DFT results

compound, space group, experimental value, method, bulk modulus [GPa]
cubic Ba6ThO8, Fm-3m, -, DFT-r2SCAN, 72
monoclinic HfZr2O, C2/c, -, r2SCAN+rVV10, 148
ZrRu2Au, P4/mmm, -, DFT-r2SCAN, 223
cubic Cr3IrN, Pm-3m, -, DFT-r2SCAN, 194
monoclinic RbPbAsO4, P2_1/m, -, r2SCAN+rVV10, 19
ilmenite-type CdTiO3, -, CdTiO3 (phase not stated): bulk modulus 214 GPa, DFT-r2SCAN, 171
rhombohedral Ba2IrZn, R3m, -, r2SCAN+rVV10, 22
BeGeN2, Pna21, -, r2SCAN+U, 208
monoclinic Zr5N6, C2/m, -, DFT-PBEsol, 224
Ti5Be3, P4/mmm, -, DFT-r2SCAN, 125
CaTi2O5, Cmcm, -, DFT-r2SCAN, 167
tetragonal Mg30ZnNiO32, P4/mmm, -, r2SCAN+U, 169
orthorhombic Nd11Ru4In9, Cmmm, -, DFT-r2SCAN, 63
tetragonal Sr5Tl3, I4/mcm, -, DFT-r2SCAN, 23
SbTeS3, P21/m, -, r2SCAN+rVV10, 34
half-Heusler MgPtSb, F-43m, -, DFT-PBEsol, 102
tetragonal BaNi2Si2, I4/mmm, -, DFT-r2SCAN, 66
orthorhombic ZrNbO4F, P222_1, -, DFT-r2SCAN, 153
Y4ZnTe3, Cmcm, -, r2SCAN+rVV10, 64
orthorhombic Y3GaS6, Cmc2_1, -, DFT-r2SCAN, 69
cubic Fe3Sn7, Im-3m, -, DFT-r2SCAN, 59
cubic antiperovskite Ca3BiN, -, -, DFT-r2SCAN, 59
Ba7As3, P63mc, -, DFT-r2SCAN, 19
hexagonal PrNiZn, P-62m, -, DFT-r2SCAN, 81